Simulation summary

Within r²SCAN, Sr2InSi2 (P4/mbm) is found to have a R at λ = 450 nm of 44 %, a R at λ = 550 nm of 51 %, a R at λ = 633 nm of 48 % and a R at λ = 650 nm of 47 %.

LaAu3Si (I4mm) was studied in r²SCAN, where its R at λ = 450 nm equals 45 %, its R at λ = 550 nm equals 58 %, its R at λ = 633 nm equals 65 % and its R at λ = 650 nm equals 69 %.

FePdPt2 (R3m) was studied in r²SCAN, where its R at λ = 450 nm equals 61 %, its R at λ = 550 nm equals 65 %, its R at λ = 633 nm equals 67 % and its R at λ = 650 nm equals 68 %.

Cu5Au6Sb (P2/m) was studied in r²SCAN, where its R at λ = 450 nm equals 55 %, its R at λ = 550 nm equals 65 %, its R at λ = 633 nm equals 71 % and its R at λ = 650 nm equals 72 %.

Within r²SCAN+rVV10, Eu5Cd2Sb5F (Cmcm) is found to have a R at λ = 450 nm of 41 %, a R at λ = 550 nm of 36 %, a R at λ = 633 nm of 33 % and a R at λ = 650 nm of 32 %.

Sc2TiGaN (P4/mmm) was studied in r²SCAN, where its R at λ = 450 nm equals 52 %, its R at λ = 550 nm equals 53 %, its R at λ = 633 nm equals 48 % and its R at λ = 650 nm equals 47 %.

Sc4Co3Pd (P4/mmm) was studied in r²SCAN, where its R at λ = 450 nm equals 49 %, its R at λ = 550 nm equals 42 %, its R at λ = 633 nm equals 42 % and its R at λ = 650 nm equals 43 %.

Within r²SCAN, YPdGe2 (Immm) is found to have a R at λ = 450 nm of 49 %, a R at λ = 550 nm of 51 %, a R at λ = 633 nm of 53 % and a R at λ = 650 nm of 53 %.